Compound	Symmetry	Case	Method	Remark	Result
amorphous In-Ga-Zn oxide (In:Ga:Zn = 1:3:2)	-	Ga atom (bonded to 4 O; 3.80 Å from the defect) at an O vacancy holding one H (charge -1; as H on metal; the missing O was bonded to 2 Ga and 1 Zn; nearest metals Ga at 1.5 Å, Ga at 1.6 Å, Zn at 2.0 Å, Ga at 3.5 Å and Zn at 3.5 Å)	DFT (r2SCAN)	not checked against measurements; a learned potential made the glass; metals trap two of the electrons, and in HSE06 such forms are almost never as stable as charge +1; without the cell's charged background, about 0.2 eV higher per unit of positive charge; with the core hole its sign may differ	initial-state chemical shift of the Ga 1s binding energy from its mean in the defect-free film -0.18 eV; Ga 1s binding energy shift in the initial-state approximation, relative to the same atom without the defect -0.26 eV
zincblende ZnS	F-43m	vanadium replacing Zn	r²SCAN with HSE06 band edges	this method missed its lab check on levels	zero-phonon line (ZPL) for hole capture at q = 0 1.93 eV; reorganization energy for hole capture by the q = 0 defect 0.47 eV; mean phonon energy ħω for hole capture at q = 0 34 meV; HR factor S, lower limit (h⁺ capture, charge state 0) 13.8; classical activation barrier to radiationless hole capture at a centre of charge 0 1.12 eV; luminescence band width at 300 K for capture of a hole by the defect with charge 0 0.39 eV
fluorinated rutile SnO2 (110) facet with 9.3 × 10¹⁴ F atoms/cm²	-	ligand transfer F* + Hacac → acac* + HF, which hands acac to a top Sn atom (originally bonded to 5 O and 1 F), 1.29 nm² surface cell	r²SCAN+rVV10	not checked against measurements; sensitive to the slab's thickness	energy of reaction from isolated reactants to desorbed products, with the surface in its most stable structure found 0.04 eV
bare Pt(111)	-	Cl atom (in AlCl2; bonded to Al, and to Pt of the surface) of the adsorbed product of the step AlCl3 → AlCl2* + Cl*, coverage 0.94 per nm²	RPBE ΔSCF on r²SCAN+rVV10 geometries	not checked against measurements; the program warned about the relaxation's electronic state; the product may have lower forms	ΔBE(Cl 2p3/2) vs. Cl bonded to Al in AlCl3(g) (adsorbate-free surface work function Φ added) -2.66 eV
H_i near the interfaces of ZrO2 with a SiO2 interlayer on Si(001)	-	at 2.1 Å from interface 2 into a-SiO2 (first a-SiO2/ZrO2 interface), q = +1: bonded to 1 O, q = -1: bonded to 1 Zr	DFT (r2SCAN)	one site in one model; the same calculation in HSE06 missed its lab check	effective U for charge state 0 -3.97 eV
RuAl intermetallic	Pm-3m	Nb randomly substituted for Al, 24% of Al sites, equivalent to 11.8 per 100 total lattice sites	LDA on PBEsol geometries	-	electronic density of states at the Fermi energy, N(EF) 0.56 states/(eV atom)
interstitial O in amorphous In-Zn oxide (In:Zn = 1:5)	-	at a site where it rests at charge 0 as a peroxide ion, with O bonded to In at 2.16 Å, In at 2.21 Å, and O bonded to Zn at 1.97 Å, Zn at 2.00 Å, Fermi level at the conduction band minimum, against ½O2	DD-PBE0	a learned potential made the glass; not checked against measurements, and a related check on crystals missed; one site in one model; includes a lasting rearrangement of the glass	charged-state formation energy (q = -2) -1.78 eV
clean bixbyite In2O3(111) surface	-	etch step *OH + *OH → *O + H2O(g) (H2O forming from OH and a neighbouring OH; once the site has reacted with 2 HCl), 1.78 nm² surface cell	r²SCAN+rVV10	not checked against measurements; other bonds change too; the initial surface may have a lower form	reaction energy (to the separated products, at the best site found) 2.24 eV